Simulation summary

Calculations on an As dopant on a Si site paired with a Cl dopant on a C site in 4H-silicon carbide (4H polytype, charge +1, spin 1/2, on the hexagonal site of C and the hexagonal site of Si, about Cs symmetry, nucleus: C with 4 Si at 1.83 to 1.90 Å, 1.83 Å from the atom with the most spin) with r²SCAN on HSE06 geometries (remark: in a test radical the isotropic part was over 25% off the all-electron value) yield a carbon-13 contact hyperfine coupling of 31.1 MHz and an axial component b of the carbon-13 hyperfine tensor (A∥ = a + 2b) of 1.42 MHz.